Simulation summary

Calculations on monoclinic Mn₂FePtPd₈ [No. 8] with HSE06 hybrid DFT yield a density of states within about 0.4 eV of the Fermi level of 0.450 states/eV per atom, a spin polarisation near the Fermi level of -47.44 % and a largest spin moment on one atom of 4.407 μB.
With HSE06 hybrid DFT, we obtain for tetragonal TiTa₅Pt₂ [No. 115] a density of states within about 0.4 eV of the Fermi level of 0.610 states/eV per atom.
With HSE06 hybrid DFT, we obtain for orthorhombic LaTi₂AlO₆ [No. 26] a density of states within about 0.4 eV of the Fermi level of 0.265 states/eV per atom.
Calculations on monoclinic Zr₄CuN₂ [No. 11] with HSE06 hybrid DFT yield a density of states within about 0.4 eV of the Fermi level of 0.341 states/eV per atom.
Calculations on a neutral vacancy on the Ba sublattice in trigonal ordered Ba₀.₅Ca₀.₅ZnGa [No. 164] (24-atom cell) with TPSS yield a density of states within about 0.4 eV of the Fermi level of 0.531 states/eV per atom.
With r2SCAN meta-GGA, we obtain for a neutral vacancy on the Fe sublattice (site 3 of 3) in rhombohedral V₃Fe₃Al₂ [No. 160] (32-atom cell) (remark: doubtful) a density of states within about 0.4 eV of the Fermi level of 0.477 states/eV per atom, a spin polarisation near the Fermi level of -26.59 %, a net spin moment of the cell of 13.81 μB and a largest spin moment on one atom of 1.862 μB.
With HSEsol, we obtain for Ti4Ni2Al5 [P2/m] a density of states within about 0.4 eV of the Fermi level of 0.422 states/eV per atom.
Calculations on monoclinic HfSn₂S₂Te₂Se₂ [No. 8] with mTASK yield a density of states within about 0.4 eV of the Fermi level of 0.170 states/eV per atom.
Calculations on a neutral vacancy on the Cu sublattice (site 2 of 3) in monoclinic ZrCu₃ [No. 12] (36-atom cell) with DFT (PBEsol) yield a density of states within about 0.4 eV of the Fermi level of 0.887 states/eV per atom.
With HSE06 hybrid DFT, we obtain for O substituting for N (site 2 of 2) in trigonal Ti₈Al₂C₃N₃ [No. 164] (16.7% O) a density of states within about 0.4 eV of the Fermi level of 0.278 states/eV per atom.
With DFT (PBEsol), we obtain for orthorhombic Nb₂CoPtGe₂ [No. 26] a density of states within about 0.4 eV of the Fermi level of 0.609 states/eV per atom and an energy of mixing from NbCoGe and NbPtGe in the Pnma structure of -4.713 meV/atom.
Calculations on a neutral vacancy on the Sc sublattice in rhombohedral MgY₃Sc₃Se₈ [No. 166] (30-atom cell) with HSE06 hybrid DFT yield a density of states within about 0.4 eV of the Fermi level of 0.218 states/eV per atom.
Calculations on Au substituting for Si in hexagonal Fe₅Si₃ [No. 193] (1 in 12) with HSE06 hybrid DFT yield a density of states within about 0.4 eV of the Fermi level of 0.251 states/eV per atom, a spin polarisation near the Fermi level of -33.85 %, a net spin moment of the cell of 48.55 μB and a largest spin moment on one atom of 3.148 μB.
With DFT (PBEsol), we obtain for neutral Fe on the Co site (next to 2 Co, 2 Fe, 2 Mn and 6 Ni) in monoclinic MnFe₂Co₃Ni₆ [No. 10] (24-atom cell) a density of states within about 0.4 eV of the Fermi level of 1.056 states/eV per atom, a spin polarisation near the Fermi level of -10.01 %, a net spin moment of the cell of 32.16 μB and a largest spin moment on one atom of 2.748 μB.
Calculations on a neutral vacancy on the Ca sublattice (8-fold site) in tetragonal Ca₃Cu₂O₄Br₂ [No. 139] (33-atom cell) with rVV10 yield a density of states within about 0.4 eV of the Fermi level of 0.274 states/eV per atom.
Calculations on Bi substituting for Sn (site 3 of 3) in monoclinic AuCu₇Sn₈ [No. 10] (1 in 16) with PBEsol+D3(BJ) yield a density of states within about 0.4 eV of the Fermi level of 0.342 states/eV per atom.